{"compound": "Ag6ZnBe2Si3Se12", "space_group": "I-4, No. 82", "method": "r2SCAN meta-GGA", "volumetric mass density [g/cm3]": 5.32, "energy relative to competing phases [meV per atom]": 13, "cohesive energy Ec [eV atom⁻¹]": 3.42}
{"compound": "Nb2ZnN", "space_group": "P63/mmc", "method": "DFT (PBEsol)", "G-modulus [GPa]": 93, "E [GPa]": 239}